Simulation summary

1. rhombohedral KNbO3 (R3m, No. 160), -2% equibiaxial strain in (11-20): DFT-PBEsol (remark: doubtful) low-frequency dielectric constant 110; vs measured: unstrained KNbO3 (Amm2): static permittivity 700 (293 K, approximate value)